Simulation summary

Q: What does transition-state theory on RPBE//r2SCAN+rVV10 give for the etch step (*O)SiF3 + HF(g) + MeOH(g) → *OH + CH3OH(g) + SiF4(g) (HF breaking the last Si-O back bond, with MeOH as the proton's relay; once the site has reacted with 1 HF) on α-quartz SiO₂(0001) with a geminal silanol density of 9.7 nm⁻² (cell area 1.44 nm²) (remark: r2SCAN+rVV10 missed its lab check on barriers)?
A: The log10 k (k in s⁻¹, reaction from the adsorbed state, 25 °C) is -24.7, the log10 k (k in s⁻¹, reaction from the adsorbed state, 250 °C) is -9.9 and the log10 k (k in s⁻¹, reaction from the adsorbed state, 600 °C) is -2.1.